Calculations on AlB2-type ScB$_{2}$ with PBEsol yield an elastic constant C13 of 77.25 GPa, an elastic constant C33 of 381.3 GPa, an elastic constant C44 of 194.4 GPa, a Poisson's ratio (Hill average) of 0.122, a longitudinal speed of sound in a polycrystal of 11.22 km/s and a transverse speed of sound in a polycrystal of 7.356 km/s.

With PET-OMAD-S (machine-learned potential), we obtain for tetragonal Tl$_{2}$CdTe$_{4}$ [I$\bar{4}$, No. 82] a volume of 35.0 Å³ per atom.